ωB97M-V/C-PCM//B3LYP-D4 predicts that the aqueous cleavage of the Si-N bond of Si(SiH3)2(NH2)-NHSiH3 (a cluster model of silicon-rich nitride) by HF (3 further explicit waters, etchant at 1 mol/L, associative path) (remark: this method missed its lab check; the change with temperature is unreliable; probably overstates the barrier, as another protonated group would leave first; a lower path may exist; ωB97M-V's Si-N barriers are far below those from measured etch rates) has a log10(k_Eyring/s⁻¹) per bond at 80 °C with 1 mol/L etchant of 2.5.
r2SCAN-D4/SMD//B3LYP-D4 gives the reaction of aqueous OH⁻ with Si(SiH₃)₃-Br (a cluster model of Si after halogen etching) that breaks the Si-Br bond (explicit solvation by 4 extra waters, 1 molar etchant, direct channel, not via an adduct) (remark: this method missed its lab check; the change with temperature is unreliable; rough, as its top isn't a saddle) a log10(k_Eyring/s⁻¹) per bond at 80 °C with 1 mol/L etchant of 6.7.
r2SCAN-D4/SMD//B3LYP-D4 gives the aqueous cleavage of the Zr-N bond of Zr(OH)3-NHZr(OH)3 (a cluster model of the oxidised surface of a nitride of Zr) by water (3 further explicit waters, in pure water, hydrolysis) (remark: this method missed its lab check; the change with temperature is unreliable; rough, as its top isn't a saddle; the metal has fewer neighbors than in many solids, so may react far more easily than its film; the metal may hold too few waters; ωB97M-V's barriers on metals are below measured ones; forms with a further bridge, which can be much lower, were left out) a log10 of the Eyring rate constant per bond (s⁻¹) in pure water at 80 °C of 5.9 and a log10 of the Eyring rate constant per bond (s⁻¹) in pure water at 160 °C of 7.0.
ωB97M-V/C-PCM//B3LYP-D4 gives the splitting of the silicon model compound SiH(SiH₃)₂-SiH₃ at the Si-Si bond by the F⁻ anion in water (associative pathway, 3 additional explicit waters, etchant concentration 1 mol/L) (remark: this method missed its lab check; the change with temperature is unreliable) a log10(k_Eyring/s⁻¹) per bond at 80 °C with 1 mol/L etchant of -3.9.
PBE0-D3(BJ)/SMD//B3LYP-D4 gives hydrolytic cleavage of the aluminum–nitrogen bond of the AlN model compound Al(OH)F(H₂O)-NHAl(OH)₂(H₂O) by H₃O⁺ in aqueous acid (with 3 extra water molecules treated explicitly, 1 mol L⁻¹ etchant, via hydrolysis) (remark: this method missed its lab check; the change with temperature is unreliable; the metal has fewer neighbors than in many solids, so may react far more easily than its film; the metal may hold too few waters; ωB97M-V's barriers on metals are below measured ones; forms with a further bridge, which can be much lower, were left out) a log10(k_Eyring/s⁻¹) per bond at 80 °C with 1 mol/L etchant of 3.0 and a log10(k_Eyring/s⁻¹) per bond at 160 °C with 1 mol/L etchant of 4.7.
ωB97M-V/C-PCM//B3LYP-D4 predicts that the NH₃-facilitated splitting of the Si–N linkage of Si(NH₂)(OH)₂-NHSiH₃ (a molecular model of silicon nitride) by water in aqueous media (associative pathway, 3 additional explicit waters, etchant concentration 1 mol/L) (remark: this method missed its lab check; the change with temperature is unreliable; ωB97M-V's Si-N barriers are far below those from measured etch rates) has a log10(k_Eyring/s⁻¹) per bond at 80 °C with 1 mol/L etchant of 2.4.
PBE0-D3(BJ)/SMD//B3LYP-D4 predicts that neutral Ti–O bond hydrolysis in Ti(OH)₃–OTi(OH)₃ (TiO₂ cluster model) in water (hydrolysis in pure H₂O, 3 explicit waters in addition to the reactants) (remark: this method missed its lab check; the metal has fewer neighbors than in many solids, so may react far more easily than its film; the metal may hold too few waters; ωB97M-V's barriers on metals are below measured ones; forms with a further bridge, which can be much lower, were left out) has a log10 of the Eyring rate constant per bond (s⁻¹) in pure water at 25 °C of 4.1.
PBE0-D3(BJ)/SMD//B3LYP-D4 gives HF₂⁻-mediated Zr–O bond scission in the ZrO₂ model cluster Zr(OH)₃-OZr(OH)₃ in water (extra explicit waters: 4, etchant: 1 M, path: new group binds to the metal first) (remark: this method missed its lab check; the change with temperature is unreliable; the metal has fewer neighbors than in many solids, so may react far more easily than its film; the metal may hold too few waters; ωB97M-V's barriers on metals are below measured ones; forms with a further bridge, which can be much lower, were left out) a log10(k_Eyring/s⁻¹) per bond at 80 °C with 1 mol/L etchant of 4.8.
r2SCAN-D4/SMD//B3LYP-D4 gives Hf–N bond cleavage in HfF₃-NHHf(OH)₃ (a cluster model of an oxidized hafnium nitride surface) by HCl in aqueous solution (pathway with the new ligand coordinating to the metal first, 3 additional explicit waters, preformed etchant complex at 1 mol/L) (remark: this method missed its lab check; the change with temperature is unreliable; the metal has fewer neighbors than in many solids, so may react far more easily than its film; the metal may hold too few waters; ωB97M-V's barriers on metals are below measured ones; forms with a further bridge, which can be much lower, were left out) a log10 of the Eyring rate constant per bond (s⁻¹) at 80 °C and 1 M preassociated etchant of 3.7.
PBE0-D3(BJ)/SMD//B3LYP-D4 gives the aqueous oxidation of the Si-H bond of Si(OSiH3)(SiH3)2-H (a cluster model of silicon's native oxide) by H2SO5 (3 further explicit waters, etchant at 1 mol/L, its parts already together, one-step oxidation) (remark: this method missed its lab check; the change with temperature is unreliable; another saddle is lower in this method) a log10 of the Eyring rate constant per bond (s⁻¹) at 80 °C and 1 M preassociated etchant of -6.4 and a log10 of the Eyring rate constant per bond (s⁻¹) at 130 °C and 1 M preassociated etchant of -5.1.
r2SCAN-D4/SMD//B3LYP-D4 gives oxidation in aqueous solution of the Si-Si bond in SiF₂-Si on an edge of a ten-silicon-atom cage capped with H, mimicking a (100) face, by H₂O₂ together with NH₃ (multi-step oxidation pathway, 3 extra explicit waters, 1 mol L⁻¹ pre-associated etchant) (remark: this method missed its lab check; the change with temperature is unreliable) a log10 of the Eyring rate constant per bond (s⁻¹) at 80 °C and 1 M preassociated etchant of 6.6.
r2SCAN-D4/SMD//B3LYP-D4 gives HF attack in aqueous solution that breaks the Si–Si bond of the silicon model compound SiH₃-SiH₃ (without additional explicit water molecules, etchant 1 mol L⁻¹, direct path (no adduct)) (remark: this method missed its lab check; the change with temperature is unreliable) a log10(k_Eyring/s⁻¹) per bond at 80 °C with 1 mol/L etchant of -13.3.
LC-ωPBE-D3(BJ)/SMD//B3LYP-D4 predicts that Hf-N scission by HF₂⁻ at an oxidized Hf nitride surface (aqueous, cluster model Hf(OH)₃-NHHf(OH)₃) (extra explicit waters: 3, etchant: 1 M, path: new group binds to the metal first) (remark: this method missed its lab check; the change with temperature is unreliable; rough, as its top isn't a saddle; the metal has fewer neighbors than in many solids, so may react far more easily than its film; the metal may hold too few waters; ωB97M-V's barriers on metals are below measured ones; forms with a further bridge, which can be much lower, were left out) has a log10(k_Eyring/s⁻¹) per bond at 80 °C with 1 mol/L etchant of 2.5.
r2SCAN-D4/SMD//B3LYP-D4 predicts that OH⁻-mediated Hf–O bond scission in the HfO₂ model cluster Hf(OH)₃-OHf(OH)₃ in water (with 4 extra water molecules treated explicitly, 1 mol L⁻¹ etchant, via hydrolysis) (remark: this method missed its lab check; the change with temperature is unreliable; the metal has fewer neighbors than in many solids, so may react far more easily than its film; the metal may hold too few waters; ωB97M-V's barriers on metals are below measured ones; forms with a further bridge, which can be much lower, were left out) has a log10(k_Eyring/s⁻¹) per bond at 80 °C with 1 mol/L etchant of 4.7.
DLPNO-CCSD(T)/CBS//B3LYP-D4 plus ωB97M-V/SMD solvation predicts that the aqueous oxidation of the In-P bond of In(OH)2(H2O)-PH2 (a cluster model of InP) by H2O2 (1 further explicit water, etchant at 1 mol/L, multistep oxidation) (remark: this method missed its lab check; the change with temperature is unreliable; the metal has fewer neighbors than in many solids, so may react far more easily than its film; the metal may hold too few waters; ωB97M-V's barriers on metals are below measured ones) has a log10(k_Eyring/s⁻¹) per bond at 80 °C with 1 mol/L etchant of -3.0.
ωB97M-V/SMD//B3LYP-D4 gives the aqueous oxidation of the Si-Si bond of SiH(SiH3)2-SiH3 (a cluster model of silicon) by H2O2 with H3O⁺ (3 further explicit waters, etchant at 1 mol/L, its parts already together, one-step oxidation) (remark: this method missed its lab check; the change with temperature is unreliable) a log10 of the Eyring rate constant per bond (s⁻¹) at 80 °C and 1 M preassociated etchant of -8.6.
LC-ωPBE-D3(BJ)/SMD//B3LYP-D4 predicts that Ge–O bond cleavage of the Ge(GeH₃)(OH)₂–OGeH₃ cluster (native GeOx model) by HCl in water (3 additional explicit water molecules, 1 M preassociated etchant, associative pathway) (remark: this method missed its lab check; the change with temperature is unreliable) has a log10 of the Eyring rate constant per bond (s⁻¹) at 80 °C and 1 M preassociated etchant of 8.4.
r2SCAN-D4/SMD//B3LYP-D4 gives the combined attack of H₃PO₄ and H₃O⁺ on a Si(CH₃)₃-NHSiH₃ cluster representing SiCN with Si–N bond rupture in aqueous medium (explicit solvation by 3 extra waters, 1 molar etchant in preassociated form, direct channel, not via an adduct) (remark: this method missed its lab check; the change with temperature is unreliable; ωB97M-V's Si-N barriers are far below those from measured etch rates) a log10 of the Eyring rate constant per bond (s⁻¹) at 80 °C and 1 M preassociated etchant of 7.6 and a log10 of the Eyring rate constant per bond (s⁻¹) at 160 °C and 1 M preassociated etchant of 6.8.
LC-ωPBE-D3(BJ)/SMD//B3LYP-D4 gives Ga-O scission by HO₂⁻(aq) (no O-O scission in the anion, Ga₂O₃ modeled as the cluster Ga(OH)₂(H₂O)-OGa(OH)₂(H₂O)) (extra explicit waters: 3, etchant: 1 M, path: new group binds to the metal first) (remark: this method missed its lab check; the change with temperature is unreliable; the metal has fewer neighbors than in many solids, so may react far more easily than its film; the metal may hold too few waters; ωB97M-V's barriers on metals are below measured ones; forms with a further bridge, which can be much lower, were left out) a log10(k_Eyring/s⁻¹) per bond at 80 °C with 1 mol/L etchant of 6.7.
PBE0-D3(BJ)/SMD//B3LYP-D4 gives the Si-H cleavage reaction between the NH₂O⁻ anion and SiGe in aqueous media (cluster model: Si(GeH₃)₃-H) (associative pathway, 3 additional explicit waters, etchant concentration 1 mol/L) (remark: this method missed its lab check; the change with temperature is unreliable) a log10(k_Eyring/s⁻¹) per bond at 80 °C with 1 mol/L etchant of 0.5.
r2SCAN-D4/SMD//B3LYP-D4 predicts that the aqueous cleavage of the Ge-O bond of Ge(OH)3-OSiH3 (a cluster model of SiGe's oxide) by water (no further explicit waters, etchant at 1 mol/L, direct path with no adduct) (remark: this method missed its lab check; the change with temperature is unreliable) has a log10 of the Eyring rate constant per bond (s⁻¹) in pure water at 80 °C of -1.8 and a log10 of the Eyring rate constant per bond (s⁻¹) in pure water at 160 °C of -0.1.
r2SCAN-D4/SMD//B3LYP-D4 gives the splitting of the Si–Si bond of the SiGe model cluster SiF₃-Si(SiH₃)(GeH₃)₂ in water with HF₂⁻ as the etching species (associative pathway, 3 additional explicit waters, etchant concentration 1 mol/L) (remark: this method missed its lab check; the change with temperature is unreliable; a lower path may exist) a log10(k_Eyring/s⁻¹) per bond at 80 °C with 1 mol/L etchant of 8.5.
LC-ωPBE-D3(BJ)/SMD//B3LYP-D4 gives the reaction Si(OH)₃-OGa(OH)₂(H₂O) + H2O assisted by H₃PO₄ (aqueous Si–O cleavage, Ga silicate cluster model) (associative pathway, 3 additional explicit waters, etchant concentration 1 mol/L) (remark: this method missed its lab check; B3LYP-D4 and ωB97M-V disagree, so the saddle may be misplaced; the metal has fewer neighbors than in many solids, so may react far more easily than its film; the metal may hold too few waters; forms with a further bridge, which can be much lower, were left out) a log10(k_Eyring/s⁻¹) per bond at 25 °C with 1 mol/L etchant of 0.1.
r2SCAN-D4/SMD//B3LYP-D4 predicts that Sc-O bond breaking by H₃PO₄(aq) in Sc₂O₃ modeled as a Sc(OH)₂(H₂O)-OSc(OH)₂(H₂O) cluster (extra explicit waters: 3, etchant: 1 M, path: new group binds to the metal first) (remark: this method missed its lab check; the change with temperature is unreliable; the metal has fewer neighbors than in many solids, so may react far more easily than its film; the metal may hold too few waters; ωB97M-V's barriers on metals are below measured ones; forms with a further bridge, which can be much lower, were left out) has a log10(k_Eyring/s⁻¹) per bond at 80 °C with 1 mol/L etchant of 6.4 and a log10(k_Eyring/s⁻¹) per bond at 160 °C with 1 mol/L etchant of 7.7.